Simulation summary

the gas-phase dissociation ZrCpCl → ZrCp + Cl; r2SCAN-D4//ωB97X-D3(BJ) (remark: not checked against measurements; a ground state's spin is unsure); bond dissociation energy at 0 K: 5.54 eV
WOI → WO + I (gas phase); ωB97M-V//ωB97X-D3(BJ) (remark: not checked against measurements; a ground state's spin is unsure); bond dissociation energy at 0 K: 2.93 eV
the gas-phase dissociation RuCpH → RuH + Cp; PBE0-D3(BJ)//ωB97X-D3(BJ) (remark: not checked against measurements); bond dissociation energy at 0 K: 3.60 eV
the gas-phase dissociation SiFClBr2 → SiFClBr + Br; ωB97M-V//ωB97X-D3(BJ) (remark: not checked against measurements); bond dissociation energy at 0 K: 3.97 eV
the gas-phase dissociation ScH2(OH) → ScH2 + OH; PBE0-D3(BJ)//ωB97X-D3(BJ) (remark: not checked against measurements); bond dissociation energy at 0 K: 5.43 eV
POCl₃ → POCl₂ + Cl (gas phase); B2GP-PLYP-D3(BJ)//ωB97X-D3(BJ) (remark: not checked against measurements); bond dissociation energy at 0 K: 3.59 eV
the gas-phase dissociation SnH3(SH) → SnH2(SH) + H; r2SCAN-D4//ωB97X-D3(BJ) (remark: not checked against measurements); bond dissociation energy at 0 K: 2.95 eV
gas-phase dissociation SiF(OEt) → SiF + OEt; ωB97M-V//ωB97X-D3(BJ) (remark: not checked against measurements; a structure keeps a stray imaginary mode); bond dissociation energy at 0 K: 4.97 eV
GeH₃(NH₂) → GeH₂(NH₂) + H (gas phase); CCSD(T)//ωB97X-D3(BJ) (remark: not checked against measurements); bond dissociation energy at 0 K: 3.48 eV
the gas-phase dissociation GeHEt3 → GeEt3 + H; r2SCAN-D4//ωB97X-D3(BJ) (remark: not checked against measurements); bond dissociation energy at 0 K: 3.49 eV
gas-phase dissociation SiH2Ph → SiHPh + H; CCSD(T)//ωB97X-D3(BJ) (remark: not checked against measurements); bond dissociation energy at 0 K: 2.76 eV
gas-phase dissociation Mo(OMe) → Mo + OCH3; CCSD(T)//ωB97X-D3(BJ) (remark: not checked against measurements); bond dissociation energy at 0 K: 3.06 eV
dissociation of gaseous TeCl into Te and Cl atoms; B2GP-PLYP-D3(BJ)//ωB97X-D3(BJ) (remark: not checked against measurements); bond dissociation energy at 0 K: 2.57 eV
PbH₄ → PbH₃ + H (gas phase); CCSD(T)//ωB97X-D3(BJ) (remark: not checked against measurements); bond dissociation energy at 0 K: 2.84 eV
gas-phase dissociation Rh(EtCp)(cod) → Rh(EtCp) + cod, cod: 1,5-cyclooctadiene; B2GP-PLYP-D3(BJ)//ωB97X-D3(BJ) (remark: not checked against measurements); bond dissociation energy at 0 K: 4.29 eV
the gas-phase dissociation ZrHCl3 → ZrHCl2 + Cl; PBE0-D3(BJ)//ωB97X-D3(BJ) (remark: not checked against measurements); bond dissociation energy at 0 K: 5.06 eV
the gas-phase dissociation HfCl3(dmp) → HfCl3 + dmp, dmp: 3-dimethylaminopropyl; r2SCAN-D4//ωB97X-D3(BJ) (remark: not checked against measurements); bond dissociation energy at 0 K: 3.88 eV
GeO₂ → GeO + O (gas phase); ωB97M-V//ωB97X-D3(BJ) (remark: not checked against measurements); bond dissociation energy at 0 K: 2.79 eV
RhF₂Cl → RhFCl + F (gas phase); B2GP-PLYP-D3(BJ)//ωB97X-D3(BJ) (remark: not checked against measurements); bond dissociation energy at 0 K: 2.88 eV
SnBrI₃ → SnI₃ + Br (gas phase); ωB97M-V//ωB97X-D3(BJ) (remark: not checked against measurements); bond dissociation energy at 0 K: 2.81 eV
reaction Ir(OH)₃(g) → Ir(OH)₂(g) + OH(g); CCSD(T)//ωB97X-D3(BJ) (remark: not checked against measurements; a ground state's spin is unsure); bond dissociation energy at 0 K: 3.25 eV
reaction RuH(CO)₃(g) → RuH(CO)₂(g) + CO(g); ωB97M-V//ωB97X-D3(BJ) (remark: not checked against measurements); bond dissociation energy at 0 K: 1.50 eV
gas-phase dissociation SH(OiPr) → SH + OiPr; r2SCAN-D4//ωB97X-D3(BJ) (remark: not checked against measurements); bond dissociation energy at 0 K: 2.39 eV
gas-phase dissociation InMe2(OSiH3) → InMe(OSiH3) + CH3; CCSD(T)//ωB97X-D3(BJ) (remark: not checked against measurements); bond dissociation energy at 0 K: 2.66 eV
gas-phase dissociation GeEt2Cl2 → GeEt2Cl + Cl; r2SCAN-D4//ωB97X-D3(BJ) (remark: not checked against measurements); bond dissociation energy at 0 K: 4.24 eV
gas-phase dissociation GaMe(NMe2)2 → GaMe(NMe2) + NMe2; ωB97M-V//ωB97X-D3(BJ) (remark: not checked against measurements); bond dissociation energy at 0 K: 3.20 eV
the gas-phase dissociation SiMe(OSiH3) → SiMe + SiH3O; r2SCAN-D4//ωB97X-D3(BJ) (remark: not checked against measurements); bond dissociation energy at 0 K: 5.14 eV
gas-phase dissociation SiH2(NMe3) → SiH(NMe3) + H; CCSD(T)//ωB97X-D3(BJ) (remark: not checked against measurements); bond dissociation energy at 0 K: 3.33 eV
ZnI₂ → ZnI + I (gas phase); B2GP-PLYP-D3(BJ)//ωB97X-D3(BJ) (remark: not checked against measurements); bond dissociation energy at 0 K: 3.16 eV
PH₂F → PH₂ + F (gas phase); B2GP-PLYP-D3(BJ)//ωB97X-D3(BJ) (remark: not checked against measurements); bond dissociation energy at 0 K: 4.66 eV
TaCl₂Br → TaCl₂ + Br (gas phase); PBE0-D3(BJ)//ωB97X-D3(BJ) (remark: not checked against measurements; a ground state's spin is unsure); bond dissociation energy at 0 K: 4.06 eV
gas-phase dissociation Mo(CO)3(CNMe) → Mo(CO)3 + CNMe, CNMe: methyl isocyanide; r2SCAN-D4//ωB97X-D3(BJ) (remark: not checked against measurements); bond dissociation energy at 0 K: 1.90 eV